| crystal | system | functional | remark | result |
|---|---|---|---|---|
| MgO(111) bearing 13.1 bridging OH per nm² | gain peak (mostly the C-H stretch of CH3 bonded to N; the highest in wavenumber of 3 such) in the infrared difference spectrum (after less before, reacting groups only, field normal to the surface, 20 cm-1 line width) of the step O-H* + Hf(NMe2)4 → O-Hf(NMe2)3* + HNMe2, 0.9 nm² per periodic cell | r2SCAN+rVV10 | such values missed their lab check in r2SCAN+rVV10; the product may have lower forms | harmonic frequency ω 3070 1/cm |
| W(110) with 5.3 Cl per nm² on its terrace | etch step *WOCl2 + *Cl → WOCl3(g) (the W is an adatom, and takes Cl from the terrace), 1.13 nm² cell | r2SCAN+rVV10 | the saddle may be that of another motion | ΔZPE‡ 0.00 eV |